First-principles data

DFT-PBEsol run on W₃VC₄ (space group Pmm2) (remark: without LO-TO splitting) finished: top optical phonon = 766 cm-1
PET-MAD-S 1.6 (machine-learned potential) run on MgScPt₂Ga₂ (space group P3̄m1) finished: energy of formation = -0.93 eV/atom
MACE-MPA-0 (machine-learned potential) run on Nb4VMo (space group P-3m1) finished: volume = 17.1 Å³/atom
MACE-MPA-0 (machine-learned potential) run on MnNiCu (space group I4mm) (remark: doubtful: the cell is unstable against strain in DFT) finished: elastic constant C44 = 95.09 GPa, Poisson's ratio (Hill average) = 0.385